Computed values

Calculations on ScBi2O4Cl [P4/mmm, #123] with GGA-PBEsol yield a bulk modulus B of 83 GPa.

With PET-MAD-S 1.6 (machine-learned potential), we obtain for BaSrGe2Se4 [P2/m, #10] (constrained to the BaSrSn2Se4 lattice) a bulk modulus B of 36 GPa.

With PET-OMat-S (machine-learned potential), we obtain for Mg3Sn2S2Te3 [R3m, #160] a bulk modulus B of 47 GPa.

With r²SCAN, we obtain for In4NAs3 [P3m1, #156] (constrained to the In4NP3 lattice) a bulk modulus B of 94 GPa.

Calculations on Sr2SnSb2 [Immm, #71] with PET-OMAD-S (machine-learned potential) yield a bulk modulus B of 40 GPa.

Calculations on BaPtIrGa2 [I-4m2, #119] with MACE-MPA-0 (machine-learned potential) yield a bulk modulus B of 68 GPa.

With SevenNet-0 (machine-learned potential), we obtain for HfFeGa2 [Cmcm] a bulk modulus B of 112 GPa.

With r²SCAN, we obtain for Sc3HfZn4 [P4/mmm, #123] a bulk modulus B of 91 GPa.

Calculations on Sn6H12N3OP [R3m, #160] with MACE-MPA-0+D3(BJ) (machine-learned potential) yield a bulk modulus B of 14 GPa.

Calculations on MgIrRuNiC [Pmmm] with MACE-MPA-0 (machine-learned potential) yield a bulk modulus B of 203 GPa.

Calculations on ordered BaSi0.25Ge0.75 [Cm, #8] with GGA-PBEsol yield a bulk modulus B of 34 GPa.

Calculations on ordered In0.5Ga0.5N [P3m1, #156] with GGA-PBEsol yield a bulk modulus B of 154 GPa.

Calculations on BaSrLi2P2 [P-3m1, #164] with MACE-MPA-0 (machine-learned potential) yield a bulk modulus B of 46 GPa.

Calculations on zinc telluride [F-43m, #216] with GGA-PBEsol yield a bulk modulus B of 51 GPa. Experimentally, it has a bulk modulus of 51 GPa (zincblende).

With LDA, we obtain for argon [Fm-3m, #225] (at a pressure of 4 GPa) a bulk modulus B of 29 GPa. Measurements on Ar (fcc, Fm-3m) at ambient pressure find a bulk modulus of 2.7 GPa (low temperature).

With SevenNet-l3i5 (machine-learned potential), we obtain for Cu2AlInO4 [R-3m, #166] (constrained to the Cu2InGaO4 lattice) a bulk modulus B of 125 GPa.

With GGA-PBEsol, we obtain for CsKNaP [P-3m1, #164] a bulk modulus B of 10 GPa.

With SevenNet-l3i5 (machine-learned potential), we obtain for indium antimonide [P63/mmc, #194] (constrained to the InAs lattice) a bulk modulus B of 117 GPa. When unstrained InSb (zincblende, F-43m) is measured, the bulk modulus is 47 GPa.

Calculations on Ga2Al2NSb3 [C2, #5] with r²SCAN yield a bulk modulus B of 73 GPa.

Calculations on VMnAl2 [P4/mmm, #123] with SevenNet-0 (machine-learned potential) yield a bulk modulus B of 121 GPa.

Calculations on CaIrFeP2 [I-4m2] with GGA-PBEsol yield a bulk modulus B of 137 GPa.

Calculations on BaCdIrZn6 [P3m1, #156] with r²SCAN yield a bulk modulus B of 64 GPa.

With PET-OMat-S (machine-learned potential), we obtain for NiCo2Si2 [Pmma, #51] a bulk modulus B of 201 GPa.

Calculations on Ca4Ag3Ge [R-3m] with SevenNet-l3i5 (machine-learned potential) yield a bulk modulus B of 39 GPa.

With PET-OMat-S (machine-learned potential), we obtain for B5Al2Sb7 [I-4m2] a bulk modulus B of 77 GPa.

With PET-MAD-S 1.6 (machine-learned potential), we obtain for BaSeCl [Immm, #71] (remark: doubtful: the cell is unstable against strain in DFT) a bulk modulus B of 27 GPa.

With LDA, we obtain for pyrite iridium diselenide a bulk modulus B of 158 GPa.

With rVV10, we obtain for zirconium ditelluride [P63mc, #186] a bulk modulus B of 28 GPa.

With PET-OMat-S+D3(BJ) (machine-learned potential), we obtain for Al3Se2S [P3m1, #156] (at a pressure of 3 GPa) a bulk modulus B of 56 GPa.

Calculations on BaTiP2 [Cmcm, #63] with MACE-MPA-0+D3(BJ) (machine-learned potential) yield a bulk modulus B of 57 GPa.

With r²SCAN, we obtain for MgAgZn2Te4 [Ama2, #40] a bulk modulus B of 45 GPa.

Calculations on Pd7Al [I4/mmm, #139] with SevenNet-l3i5 (machine-learned potential) yield a bulk modulus B of 178 GPa.